According to r²SCAN, Tl3NbSe4 (space group I-43m) (remark: no self-trapped carrier was found) has a STH binding energy of 0.00 eV.
At the r²SCAN level, LaTmO3 (space group Pnma) shows a STH binding energy of 0.45 eV and a self-trapped hole level depth of 1.44 eV.